Within PBEsol, a Ti dopant on a Mn site (site 2 of 4) in Mn4PAs3 [Pm] (1 in 16) is found to have an a-axis length of 5.374 Å, a cell parameter along the b axis of 3.288 Å, a c lattice constant of 5.963 Å, a mean dopant–neighbour distance over the 10 closest atoms of 2.594 Å and a per-atom volume change ΔV/V0 of 1.120 %.
Within r2SCAN, Pt6Ni5Al [C2/m] is found to have an a-axis length of 13.03 Å, a cell parameter along the b axis of 5.470 Å, a c lattice constant of 4.489 Å and a conventional unit cell angle β of 94.53 °.
Within r2SCAN, a Ga dopant on a Zn site (site 4 of 4) in HgZnSe2 [P3m1] (1 in 12) is found to have an a-axis length of 4.182 Å, a c lattice constant of 27.73 Å, a mean dopant–neighbour distance over the 4 closest atoms of 2.512 Å and a per-atom volume change ΔV/V0 of 1.009 %.
In3Ga2PSb4 [Imm2] was studied in r2SCAN, where its a-axis length equals 4.408 Å, its cell parameter along the b axis equals 4.422 Å and its c lattice constant equals 31.42 Å.